First-principles data

[GLLB-SC] Al2B3N5 [Imm2], +2% biaxial strain in the (001) plane, other dimensions held: theoretical direct band gap = 5.478 eV
[DFT-HSE06] chalcopyrite CuGaSe2, +1.5% biaxial strain in the (110) plane: theoretical direct band gap = 1.294 eV, E_strained − E_unstrained = 3.855 meV per atom, direction-averaged in-plane stress σip (positive for tension) = 1.834 GPa [experiment: unstrained CuGaSe2 (chalcopyrite, I-42d): band gap 1.65 eV (298 K)]
[DFT (LDA)] Mg2NBr [R-3m]: conduction-band effective mass = 0.19 mₑ
[Stillinger-Weber (force field)] cadmium zinc sulfide Cd2ZnS3 [P3m1]: lowest optical phonon frequency at Γ (imaginary shown as negative) = 78.68 1/cm
[N12] EuMnSbF [Pmmn]: largest single-site spin moment (m_max) = 6.630 μ_B
[EAM (force field)] Zr-Co-Ni compound Zr2CoNi [P21/m], at 12 GPa (remark: doubtful: it relaxed to a cell whose proportions differ from the given one's by over 8%; without LO-TO splitting): maximum zone-center phonon frequency (no LO-TO splitting) = 321 1/cm
[DFT-HSE06] BaAg2SiS2Te2 [C2]: shortest Si–neighbor distance in the first coordination shell = 2.113 angstrom, longest center-to-vertex distance in the Si coordination polyhedron = 2.113 angstrom
[rev-vdW-DF2] lead silicide Pb5Si3 [Cm]: electronic density of states near the Fermi level (within about 0.2 eV) = 0.188 states/eV per atom
[DFT-r2SCAN] magnesium aluminum gallium oxide MgAlGaO4 [Imma]: ΔHf = -2.81 eV per atom
[TM] La2N [P4/mmm]: ΔHf = -0.91 eV per atom
[r2SCAN+rVV10] sodium lithium beryllium telluride NaLi3Be2Te4 [Cm]: atomic volume = 22.8 Å³/atom
[DFT-HSE06] Ir-Ni-Sn compound IrNiSn4 [P4/mmm]: lowest optical phonon frequency at Γ (imaginary shown as negative) = 82.08 1/cm
[SCAN] CaGeN [P4/nmm]: ΔHf = -0.82 eV per atom
[DFT (LDA)] In4GaN2Sb3 [R3m]: electronic density of states near the Fermi level (within about 0.2 eV) = 0.205 states/eV per atom
[DFT-r2SCAN] Na2CaSiSe4 [I-42m]: ΔHf = -1.29 eV per atom
[DFT-HSE06] PtAu5 [C2/m], at 4 GPa: atomic volume = 16.7 Å³/atom